DFT results

* PdAu3 (I4/mmm, no. 139): PBEsol basal-plane ρλ 9.657 10⁻¹⁶ Ω m², ρλ along the c-axis 9.914 10⁻¹⁶ Ω m²
* TaTiC2 (P4/mmm, no. 123): PBEsol basal-plane ρλ 9.479 10⁻¹⁶ Ω m², ρλ along the c-axis 9.410 10⁻¹⁶ Ω m²
* CsCl-type ruthenium aluminide, -3.6% strain along [001], no Poisson relaxation: rev-vdW-DF2 basal-plane ρλ 5.667 10⁻¹⁶ Ω m², ρλ along the c-axis 5.080 10⁻¹⁶ Ω m², strain energy per atom 19.61 meV per atom, σ (uniaxial, tension positive) -13.62 GPa
* Cd2Cu (I4/mmm): PBEsol basal-plane ρλ 9.871 10⁻¹⁶ Ω m², ρλ along the c-axis 9.326 10⁻¹⁶ Ω m²
* Pd2InAl (P4/mmm): PBEsol basal-plane ρλ 8.594 10⁻¹⁶ Ω m², ρλ along the c-axis 11.69 10⁻¹⁶ Ω m², Poisson's ratio (Hill) 0.360, polycrystalline P-wave velocity 4.712 km s⁻¹, S-wave velocity of the polycrystalline material 2.206 km s⁻¹, Debye temperature from elastic constants 295.9 K
* ZrIn2Al (I4/mmm), on the lattice of ZrIn2Ga: r²SCAN basal-plane ρλ 17.74 10⁻¹⁶ Ω m², ρλ along the c-axis 18.74 10⁻¹⁶ Ω m²
* TaAu2Cu (P4mm, no. 99): PBEsol basal-plane ρλ 7.180 10⁻¹⁶ Ω m², ρλ along the c-axis 15.32 10⁻¹⁶ Ω m², Poisson's ratio (Hill) 0.383, polycrystalline P-wave velocity 3.850 km s⁻¹, S-wave velocity of the polycrystalline material 1.679 km s⁻¹, Debye temperature from elastic constants 225.5 K
* CaPdAlGe (R3m, no. 160): r²SCAN basal-plane ρλ 12.76 10⁻¹⁶ Ω m², ρλ along the c-axis 15.84 10⁻¹⁶ Ω m²
* ordered ZrAl0.5In0.5 (I4/mmm, no. 139): r²SCAN basal-plane ρλ 11.21 10⁻¹⁶ Ω m², ρλ along the c-axis 19.80 10⁻¹⁶ Ω m²
* ScTiPt2 (P4/mmm, no. 123), in the unit cell of ScTiNi2: r²SCAN basal-plane ρλ 5.853 10⁻¹⁶ Ω m², ρλ along the c-axis 6.693 10⁻¹⁶ Ω m²
* RhCu (P4/nmm): PBEsol basal-plane ρλ 7.890 10⁻¹⁶ Ω m², ρλ along the c-axis 9.140 10⁻¹⁶ Ω m²
* V3W (P4/mmm): r²SCAN basal-plane ρλ 4.638 10⁻¹⁶ Ω m², ρλ along the c-axis 4.196 10⁻¹⁶ Ω m²